When NaAs3O4I2 [Amm2] (at 8 GPa) is calculated with r2SCAN+D3(BJ), the harmonic mean of the directional hole effective masses is 0.552 m0. When Pb4CdS2Se3 [R-3m] (on the lattice of Pb4MgS2Se3) is calculated with DFT-r2SCAN, the harmonic mean of the directional hole effective masses is 0.221 m0, the GH is 26.03 GPa, the Hill-averaged Young's modulus is 68.42 GPa, the elastic stiffness c11 is 92.41 GPa and the elastic stiffness c12 is 44.43 GPa. We ran DFT-PBEsol on CoGeMn2 [P4/mmm, No. 123] ((001) in-plane biaxial strain of -3%) and found that its E_strain is 18.76 meV atom⁻¹ and its mean in-plane normal stress in the tension-positive convention is -8.276 GPa. When Y2AuMg [Fm-3m] is calculated with DFT-r2SCAN, the electronic density of states near the Fermi level (within about 0.2 eV) is 0.696 states/eV per atom, the average band velocity magnitude at EF is 4.150 10⁵ m/s, the GH is 28.83 GPa, the Hill-averaged Young's modulus is 75.50 GPa, the elastic stiffness c11 is 91.98 GPa and the elastic stiffness c12 is 53.08 GPa. When HfZrIn6 [I4mm] is calculated with DFT-PBEsol, the electronic density of states near the Fermi level (within about 0.4 eV) is 0.313 states/eV per atom and the total energy with respect to the P4/nmm-ordered phase is -0.239 meV atom⁻¹. When HfS8SnTi2 [P3m1, No. 156] (external pressure of 2 GPa) is calculated with MACE-MPA-0+D3(BJ) (machine-learned potential), the mean atomic volume is 20 Å3/atom. We ran DFT-PBEsol on Pb5S2SeTe2 [I4mm, No. 107] (+3% biaxial strain in (110), no Poisson relaxation) and found that its effective mass of electrons is 0.47 m0. When AgCa2Ga4Pd3 [P-4m2, No. 115] ((001) in-plane biaxial strain of -1%) is calculated with DFT-PBEsol (remark: doubtful), the E_strain is 0.859 meV atom⁻¹. When BaPt [P63/mmc, No. 194] is calculated with HISS, the bulk modulus is 53 GPa. We ran DFT-HSE06 on SSn [P63mc, No. 186] (external pressure of 1.5 GPa) (remark: doubtful: it includes the strain energy of another functional's geometry) and found that its enthalpy referenced to the rock salt (B1) polymorph is 171.3 meV atom⁻¹. When Ag2SnS2Te [Cmc21] is calculated with MS0, the calculated Eg is 0.4 eV. When IrOSr6 [P-31m, No. 162] (uniaxial strain ε = -0.8% along [0001]) is calculated with DFT-r2SCAN, the average strain perpendicular to the loading direction is 0.130 %. When TaCo [Pmma] (on the lattice of TaIr) is calculated with DFT-HSE06, the electronic density of states near the Fermi level (within about 0.4 eV) is 0.697 states/eV per atom. When CsLaNaO6Ru [F-43m, No. 216] is calculated with DFT-PBEsol, the electronic density of states near the Fermi level (within about 0.2 eV) is 0.499 states/eV per atom. When Cu2TeSe6 [P-31m] is calculated with DFT-r2SCAN, the GH is 22.68 GPa, the Hill-averaged Young's modulus is 61.66 GPa, the elastic stiffness c11 is 110.4 GPa, the elastic stiffness c12 is 49.43 GPa, the elastic stiffness c13 is 60.55 GPa and the elastic stiffness c33 is 96.66 GPa. We ran EAM (force field) on CoFe6Ni4Pt [Amm2, No. 38] and found that its min. optical phonon freq. at Γ (imag. as negative) is 71.40 cm^-1.